Computed values

InGaZnO4 (amorphous), O atom (neighbours Ga at 1.85 Å (which has 4 O), Zn at 2.01 Å (4 O), Ga at 2.09 Å (5 O), Zn at 2.21 Å (5 O); 3.75 Å from the defect) at an O vacancy (charge 0; the missing O was bonded to 2 In and 1 Zn; nearest metals In at 1.8 Å, In at 1.8 Å, Zn at 2.9 Å, Zn at 3.4 Å and Ga at 3.6 Å) / r²SCAN (remark: such values missed their lab check; a learned potential made the glass) / ¹⁷O C_Q: -4.37 MHz / asymmetry ηQ of the quadrupole coupling tensor: 0.63